CoNiSi2 (Pmm2), (110) surface, 6.6 Å film / LDA (remark: doubtful) / work function 5.09 eV
diamond-cubic Ge (Fd-3m), (001) surface, 5.8 Å film, hydrogen-capped / HSEsol / ionization energy 5.53 eV